Within hybrid DFT (HSE06), SnO (P63mc) is found to have a calculated energy gap of 1.18 eV. Experimentally, SnO (P4/nmm) has a band gap of 0.7 eV.